Simulation summary

Formula, Symmetry, Case, Functional, Remark, Result
wurtzite GaN, P6_3mc, "Li dopant on a Ga site paired with a B dopant on a Ga site, overall spin moment 0 μB when the defect charge is 0, 1 μB when it is -1", DD-r²SCAN, "the same atoms are lower as another defect; a lower electronic state was found; the carrier changes its orbital on the way; one vibration describes it poorly; such barriers missed their lab check, and real ones can be far lower", classical barrier for hole capture at charge state -1 (configuration-coordinate diagram) 0.31 eV
rutile GeO2, P42/mnm, "Zn on Ge's site, net spin 3 μB at charge +1 and 2 μB at charge 0", HSE06, "such barriers missed their lab check, and real ones can be far lower", classical barrier for hole capture at charge state 0 (configuration-coordinate diagram) 0.13 eV
HfO2, Pca21, "Sr on Hf's site, net spin 1 μB at charge -1 and 0 μB at charge -2", HSE06, "one charge is never the lowest (negative U); such barriers missed their lab check, and real ones can be far lower", "height of the crossing point above the initial-state minimum in the configuration coordinate diagram, electron capture at q = -1 1.44 eV"
β-Ga2O3, -, "O vacancy paired with a Be dopant on a Ga site, with the Ga site 6-coordinated by O (⟨d⟩ = 2.00 Å) and the O site 3-coordinated by Ga (⟨d⟩ = 1.87 Å), net spin moment 1 μ_B at q = 0, 0 μ_B at q = -1, q = 0 metastable", HISS, "one charge is never the lowest (negative U); such barriers missed their lab check, and real ones can be far lower", "height of the crossing point above the initial-state minimum in the configuration coordinate diagram, electron capture at q = 0 0.09 eV; ΔEb for e⁻ capture (Marcus), initial charge state 0 0.11 eV"
diamond cubic Si, -, "interstitial C atom paired with substitutional Ge, overall spin moment 1 μB when the defect charge is +1, 0 μB when it is 0", HSE06, "such barriers missed their lab check, and real ones can be far lower", "height of the crossing point above the initial-state minimum in the configuration coordinate diagram, electron capture at q = +1 1.25 eV; ΔEb for e⁻ capture (Marcus), initial charge state +1 1.20 eV; classical barrier for hole capture at charge state 0 (configuration-coordinate diagram) 0.14 eV; Marcus barrier for hole capture in charge state 0 0.11 eV"
zinc-blende GaAs, -, "Ga vacancy paired with a C dopant on an As site, overall spin moment 2 μB when the defect charge is -2, 1 μB when it is -3", r2SCAN, "the pair isn't bound at some charges; such barriers missed their lab check, and real ones can be far lower", "height of the crossing point above the initial-state minimum in the configuration coordinate diagram, electron capture at q = -2 0.16 eV; ΔEb for e⁻ capture (Marcus), initial charge state -2 0.27 eV; Marcus barrier for hole capture in charge state -3 0.44 eV"
ordered Hf0.5Zr0.5O2, Pc, "N dopant on an O site, O position, neighbour shell 2 Hf + 2 Zr averaging 2.19 Å, spin moment 0 μB at q = +5, 1 μB at q = +4, metastable at q = +5", HISS, "it has rearranged away from the named sites; one charge is never the lowest (negative U); an unsure charge correction; a lower structure may be missing; the host also self-traps holes; such barriers missed their lab check, and real ones can be far lower", classical barrier for hole capture at charge state +4 (configuration-coordinate diagram) 0.13 eV; Marcus barrier for hole capture in charge state +4 0.13 eV
zinc-blende InP, F-43m, "Sb dopant on an In site, overall spin moment 1 μB when the defect charge is +1, 0 μB when it is 0", r2SCAN, "such barriers missed their lab check, and real ones can be far lower", "height of the crossing point above the initial-state minimum in the configuration coordinate diagram, electron capture at q = +1 0.00 eV; ΔEb for e⁻ capture (Marcus), initial charge state +1 0.00 eV; classical barrier for hole capture at charge state 0 (configuration-coordinate diagram) 0.87 eV; Marcus barrier for hole capture in charge state 0 0.76 eV"
sapphire (Al2O3), -, "Si dopant on an Al site, overall spin moment 0 μB when the defect charge is -1, 1 μB when it is -2", r2SCAN, "it has rearranged away from the named sites; from an extrapolated curve; such barriers missed their lab check, and real ones can be far lower", "height of the crossing point above the initial-state minimum in the configuration coordinate diagram, electron capture at q = -1 0.54 eV; ΔEb for e⁻ capture (Marcus), initial charge state -1 0.46 eV; Marcus barrier for hole capture in charge state -2 2.16 eV"
zinc-blende CdTe, -, "Nb dopant on a Cd site, overall spin moment 1 μB when the defect charge is +2, 2 μB when it is +1", r2SCAN, "one charge would lose its carrier to a band; such barriers missed their lab check, and real ones can be far lower", "height of the crossing point above the initial-state minimum in the configuration coordinate diagram, electron capture at q = +2 0.94 eV; ΔEb for e⁻ capture (Marcus), initial charge state +2 1.08 eV; classical barrier for hole capture at charge state +1 (configuration-coordinate diagram) 0.06 eV; Marcus barrier for hole capture in charge state +1 0.06 eV"
zircon-type HfSiO4, -, "Si-on-Hf antisite, overall spin moment 2 μB when the defect charge is +2, 1 μB when it is +1", r2SCAN, "the same atoms are lower as another defect; one charge would lose its carrier to a band; from an extrapolated curve; such barriers missed their lab check, and real ones can be far lower", classical barrier for hole capture at charge state +1 (configuration-coordinate diagram) 0.32 eV; Marcus barrier for hole capture in charge state +1 0.32 eV
ZnTe, F-43m, "Sb on Zn's site, net spin 1 μB at charge +2 and 0 μB at charge +1", DD-r²SCAN, "such barriers missed their lab check, and real ones can be far lower", classical barrier for hole capture at charge state +1 (configuration-coordinate diagram) 0.00 eV; Marcus barrier for hole capture in charge state +1 0.00 eV
BN, F-43m, "B-on-N antisite, overall spin moment 1 μB when the defect charge is -1, 0 μB when it is -2", DD-r²SCAN, "such barriers missed their lab check, and real ones can be far lower", "height of the crossing point above the initial-state minimum in the configuration coordinate diagram, electron capture at q = -1 0.76 eV; ΔEb for e⁻ capture (Marcus), initial charge state -1 0.76 eV"
rhombohedral perovskite LaAlO3, -, "Sb dopant on an Al site, overall spin moment 0 μB when the defect charge is +2, 1 μB when it is +1", r2SCAN, "one charge is never the lowest (negative U); such barriers missed their lab check, and real ones can be far lower", classical barrier for hole capture at charge state +1 (configuration-coordinate diagram) 1.35 eV
monoclinic ZrO2, P2_1/c, "Pd dopant on a Zr site, overall spin moment 0 μB when the defect charge is -2, 1 μB when it is -3", r2SCAN, "the host also self-traps holes; such barriers missed their lab check, and real ones can be far lower", classical barrier for hole capture at charge state -3 (configuration-coordinate diagram) 1.46 eV; Marcus barrier for hole capture in charge state -3 1.38 eV
hexagonal La2O3, P-3m1, "Sb dopant on a La site, overall spin moment 0 μB when the defect charge is 0, 1 μB when it is -1", HISS, "one charge is never the lowest (negative U); the host also self-traps holes; such barriers missed their lab check, and real ones can be far lower", classical barrier for hole capture at charge state -1 (configuration-coordinate diagram) 2.22 eV
4H-SiC, P6_3mc, "interstitial F atom paired with a Si vacancy, quasi-cubic Si site, spin moment 1 μB in charge state -2 and 0 μB in charge state -3", r2SCAN, "such barriers missed their lab check, and real ones can be far lower", "height of the crossing point above the initial-state minimum in the configuration coordinate diagram, electron capture at q = -2 0.08 eV; ΔEb for e⁻ capture (Marcus), initial charge state -2 0.07 eV"
InGaZnO4, P2/m, "Zn vacancy paired with a Mg dopant on a Zn site, cation-ordered cell, M = 1 μB at charge +1, M = 0 μB at charge 0", r2SCAN, "one charge is never the lowest (negative U); the spin is unsure; from an extrapolated curve; such barriers missed their lab check, and real ones can be far lower", "height of the crossing point above the initial-state minimum in the configuration coordinate diagram, electron capture at q = +1 0.01 eV; ΔEb for e⁻ capture (Marcus), initial charge state +1 0.03 eV; classical barrier for hole capture at charge state 0 (configuration-coordinate diagram) 0.12 eV; Marcus barrier for hole capture in charge state 0 0.14 eV"
beta-Si3N4, -, "Si-on-N antisite paired with an Al dopant on a Si site, N site in a shell of 3 Si, mean radius 1.74 Å, charge states -1 and -2 with net moments of 1 μB and 0 μB respectively", r2SCAN, "one charge is never the lowest (negative U); the pair isn't bound at some charges; such barriers missed their lab check, and real ones can be far lower", "height of the crossing point above the initial-state minimum in the configuration coordinate diagram, electron capture at q = -1 0.45 eV; ΔEb for e⁻ capture (Marcus), initial charge state -1 0.32 eV; Marcus barrier for hole capture in charge state -2 0.88 eV"
α-quartz SiO2, P3221, "C on O's site next to interstitial Li, net spin 1 μB at charge +2 and 2 μB at charge +1, in a metastable form at charge +2", HISS, "one charge is never the lowest (negative U); it has rearranged away from the named sites; the pair isn't bound at some charges; one vibration describes it poorly; such barriers missed their lab check, and real ones can be far lower", classical barrier for hole capture at charge state +1 (configuration-coordinate diagram) 0.06 eV; Marcus barrier for hole capture in charge state +1 0.00 eV
c-In2O3, -, "O vacancy paired with an In vacancy, In site in a shell of 6 O, mean radius 2.19 Å, charge states 0 and -1 with net moments of 1 μB and 0 μB respectively", DD-r²SCAN, "one charge is never the lowest (negative U); such barriers missed their lab check, and real ones can be far lower", "height of the crossing point above the initial-state minimum in the configuration coordinate diagram, electron capture at q = 0 0.01 eV; ΔEb for e⁻ capture (Marcus), initial charge state 0 0.02 eV"
B4 ZnO, -, "Ni dopant on a Zn site, overall spin moment 3 μB when the defect charge is +1, 2 μB when it is 0", DD-r²SCAN, "from an extrapolated curve; such barriers missed their lab check, and real ones can be far lower", "height of the crossing point above the initial-state minimum in the configuration coordinate diagram, electron capture at q = +1 0.28 eV; classical barrier for hole capture at charge state 0 (configuration-coordinate diagram) 0.03 eV"
rutile SnO2, P4_2/mnm, "Au dopant on a Sn site, overall spin moment 1 μB when the defect charge is 0, 2 μB when it is -1", HISS, "the spin is unsure; such barriers missed their lab check, and real ones can be far lower", "height of the crossing point above the initial-state minimum in the configuration coordinate diagram, electron capture at q = 0 0.01 eV; ΔEb for e⁻ capture (Marcus), initial charge state 0 0.00 eV; Marcus barrier for hole capture in charge state -1 0.63 eV"
tetragonal SrTiO3, -, "Tc dopant on a Ti site, overall spin moment 1 μB when the defect charge is +2, 2 μB when it is +1", HISS, "depends on the cell's size; may include a distortion of the host itself; from an extrapolated curve; such barriers missed their lab check, and real ones can be far lower", "height of the crossing point above the initial-state minimum in the configuration coordinate diagram, electron capture at q = +2 0.52 eV; classical barrier for hole capture at charge state +1 (configuration-coordinate diagram) 0.08 eV"
alpha-Ge, -, "substitutional Bi paired with substitutional As, overall spin moment 0 μB when the defect charge is +2, 1 μB when it is +1", HSE06, "one charge is never the lowest (negative U); the pair isn't bound at some charges; such barriers missed their lab check, and real ones can be far lower", classical barrier for hole capture at charge state +1 (configuration-coordinate diagram) 0.09 eV
wurtzite AlN, P6_3mc, "Os dopant on an Al site, overall spin moment 1 μB when the defect charge is 0, 2 μB when it is -1", DD-r²SCAN, "such barriers missed their lab check, and real ones can be far lower", "height of the crossing point above the initial-state minimum in the configuration coordinate diagram, electron capture at q = 0 0.97 eV; ΔEb for e⁻ capture (Marcus), initial charge state 0 0.91 eV"
zinc-blende ZnSe, F-43m, "Pb dopant on a Zn site, overall spin moment 0 μB when the defect charge is +2, 1 μB when it is +1", r2SCAN, "from an extrapolated curve; such barriers missed their lab check, and real ones can be far lower", "height of the crossing point above the initial-state minimum in the configuration coordinate diagram, electron capture at q = +2 1.28 eV"
bixbyite Y2O3, -, "Ni dopant on an Y site, Y site with O coordination number 6 and average bond distance 2.28 Å, supercell moment 1 μB for charge -2, 0 μB for charge -3, metastable atomic arrangement for charge -2", DD-r²SCAN, "it has rearranged away from the named sites; a lower electronic state was found; such barriers missed their lab check, and real ones can be far lower", "height of the crossing point above the initial-state minimum in the configuration coordinate diagram, electron capture at q = -2 0.12 eV; ΔEb for e⁻ capture (Marcus), initial charge state -2 0.11 eV"